Within CCSD(T)//ωB97X-D3(BJ), the gas-phase dissociation ZrF(NH2) → Zr(NH2) + F (remark: not checked against measurements; a ground state's spin is unsure) is found to have a bond dissociation energy at 0 K of 6.54 eV.

the gas-phase dissociation NMe2Pr → CH3NCH2CH2CH3 + CH3 (parent molecule: N,N-dimethylpropylamine) was studied in PBE0-D3(BJ)//ωB97X-D3(BJ) (remark: not checked against measurements), where its bond dissociation energy at 0 K equals 3.12 eV.

Within CCSD(T)//ωB97X-D3(BJ), the gas-phase bond fission of GeCl(OH)2 yielding Ge(OH)2 + Cl (remark: not checked against measurements) is found to have a bond dissociation energy at 0 K of 1.78 eV.

the loss of one Cu atom from Cu(C2H4) to give C2H4 in the gas phase was studied in ωB97M-V//ωB97X-D3(BJ) (remark: not checked against measurements), where its bond dissociation energy at 0 K equals 0.22 eV.

the gas-phase bond fission of CClBr2I yielding CBr2I + Cl was studied in PBE0-D3(BJ)//ωB97X-D3(BJ) (remark: not checked against measurements), where its bond dissociation energy at 0 K equals 2.77 eV.

Within r2SCAN-D4//ωB97X-D3(BJ), the gas-phase bond fission of S2Cl2 yielding SSCl + Cl (parent molecule: disulfur dichloride) (remark: not checked against measurements) is found to have a bond dissociation energy at 0 K of 2.13 eV.

Within CCSD(T)//ωB97X-D3(BJ), the gas-phase dissociation AlMe(OAc) → AlMe + OAc (remark: not checked against measurements) is found to have a bond dissociation energy at 0 K of 4.23 eV.

the gas-phase dissociation SnH(vinyl) → Sn(vinyl) + H was studied in ωB97M-V//ωB97X-D3(BJ) (remark: not checked against measurements), where its bond dissociation energy at 0 K equals 2.62 eV.

Within r2SCAN-D4//ωB97X-D3(BJ), the gas-phase bond fission of Ta(SiH3)F4 yielding Ta(SiH3)F3 + F (remark: not checked against measurements) is found to have a bond dissociation energy at 0 K of 6.09 eV.

the gas-phase bond fission of ReO2F3 yielding ReOF3 + O was studied in r2SCAN-D4//ωB97X-D3(BJ) (remark: not checked against measurements), where its bond dissociation energy at 0 K equals 6.16 eV.

the gas-phase bond fission of GeH3I yielding GeH2I + H was studied in CCSD(T)//ωB97X-D3(BJ) (remark: not checked against measurements), where its bond dissociation energy at 0 K equals 3.47 eV.

Within CCSD(T)//ωB97X-D3(BJ), the gas-phase dissociation CH2SiMe3 → CH3Si(CH2)CH3 + CH3 (parent molecule: trimethylsilylmethyl radical) (remark: not checked against measurements) is found to have a bond dissociation energy at 0 K of 2.27 eV.